Computed values

optB88-vdW//rev-vdW-DF2 gives the reaction Ru(dmbd)(CO)3* + O* → Ru(CH3C(CH2)C(CH2)CH2)(CO)3* + OH* on Ru(10-15) (dmbd: 2,3-dimethylbutadiene) (remark: the same calculation in rev-vdW-DF2 missed its lab check) a transition-state energy relative to the separately adsorbed reactants of 1.71 eV.

RPBE//rev-vdW-DF2 predicts that the reaction of adsorbed Al(CH3)2Cl with adsorbed CuCl to form adsorbed Al(CH3)2Cl2 and an adsorbed copper atom on Al/Cu-terminated θ-CuAl2(101) (remark: the surface itself rearranges; the path's real top is probably higher; only an estimate, as no saddle converged) has a transition-state energy relative to the separately adsorbed reactants of 0.53 eV.

rev-vdW-DF2 gives the reaction Hf(N(CH3)2)2* + H* → Hf(N(CH3)2)* + HN(CH3)2* on Hf/N-terminated HfN(100) (remark: this method missed its lab check; the saddle is only one stage's, and another may be higher; a much lower path may exist; DFT didn't follow the whole path) a transition-state energy relative to the separately adsorbed reactants of 2.44 eV.

rev-vdW-DF2 predicts that the reaction IrCp(CO)2* + O* → Ir(CO)2* + cyclo[CH(O)CHCHCHCH]* on Ir(111) precovered with 7.4 O per nm² (slab area 1.61 × 10⁻¹⁴ cm² per cell) (remark: this method missed its lab check on clean surfaces' barriers; the barrier may be far too high, as the path may not begin at the reactant's lowest pose; the barrier may be too low, as DFT didn't follow the whole path; a lower path may have been missed; DFT didn't follow the whole path) has a transition-state energy relative to the separately adsorbed reactants of 2.63 eV.

rev-vdW-DF2 gives the reaction Mo((CH3)3CN)2Cl* + Al(CH3)3Cl* → Mo((CH3)3CN)2(CH3)Cl* + Al(CH3)2Cl* on Mo(110) (remark: this method missed its lab check; a pose with a barely broken bond is lower; the path may rise further; a lower minimum lies just before the saddle; only an estimate, as no saddle converged; further bonds break past the saddle) a transition-state energy relative to the separately adsorbed reactants of 0.40 eV.

optB88-vdW//rev-vdW-DF2 predicts that the reaction Rh(cod)(Cp)* + O* → Rh(Cp)* + cyclo[CH(O)CH2CH2CHCHCH2CH2CH]* on Rh(100) (cod: 1,5-cyclooctadiene) (remark: the same calculation in rev-vdW-DF2 missed its lab check; the path may rise further; the barrier may be too low, as DFT didn't follow the whole path; only an estimate, as no saddle converged) has a transition-state energy relative to the separately adsorbed reactants of 1.97 eV.

RPBE//rev-vdW-DF2 gives the reaction TiCpCl3* + SiCl3* → TiCpCl2* + SiCl4* on Si/Ti-terminated C54-TiSi2(131) (axes a < b < c) (remark: only an estimate, as no saddle converged) a transition-state energy relative to the separately adsorbed reactants of 0.79 eV.

optB88-vdW//rev-vdW-DF2 predicts that the surface step Co(acac)3* + O* → Co(acac)2* + CH3C(O)2CHC(CH3)O* on the cobalt (0001) surface (acac: acetylacetonate) (remark: the same calculation in rev-vdW-DF2 missed its lab check; the barrier may be far too high, as the path may not begin at the reactant's lowest pose; DFT didn't follow the whole path) has a transition-state energy relative to the separately adsorbed reactants of 1.72 eV.

rev-vdW-DF2 gives the reaction Ni(tmeda)Cl2* + Al* → Ni(tmeda)Cl* + AlCl* on Al/Ni-terminated NiAl(110) precovered with 12.2 Al per nm² (1.64 nm² cell, tmeda: tetramethylethylenediamine) (remark: this method missed its lab check on clean surfaces' barriers; an adsorbed state may be short-lived; it may split as it lands; the surface itself rearranges) a transition-state energy relative to the separately adsorbed reactants of 0.39 eV.

rev-vdW-DF2 gives c-[CH(O)CH2CH2CHCHCH2CH2CH]* + O* → c-[C(O)CH2CH2CHCHCH2CH2CH]* + OH* on Pt(111) (remark: this method missed its lab check) a transition-state energy relative to the separately adsorbed reactants of 1.49 eV.

rev-vdW-DF2 predicts that the surface step RuF5* + AlCl3* → AlCl3F* + RuF4* on the Al/Ru-terminated (110) face of RuAl (remark: this method missed its lab check; the path may rise further; only an estimate, as no saddle converged; further bonds break past the saddle) has a transition-state energy relative to the separately adsorbed reactants of 0.10 eV.

optB88-vdW//rev-vdW-DF2 predicts that the reaction AlH(CH3)2* + CuCl* → AlH(CH3)2Cl* + Cu* on Al/Cu-terminated η2-CuAl(001) (axes b < c < a) (remark: the same calculation in rev-vdW-DF2 missed its lab check) has a transition-state energy relative to the separately adsorbed reactants of 0.51 eV.

r2SCAN+rVV10//rev-vdW-DF2 predicts that the reaction Ni(iPr-dad)2* + O* → Ni(CH3CH(CH3)NCHCHNC(CH3)CH3)(iPr-dad)* + OH* on Ni(111) (iPr-dad: 1,4-diisopropyl-1,4-diazabutadiene) (remark: the same calculation in rev-vdW-DF2 missed its lab check; its magnetic state may differ from rev-vdW-DF2's) has a transition-state energy relative to the separately adsorbed reactants of 0.95 eV.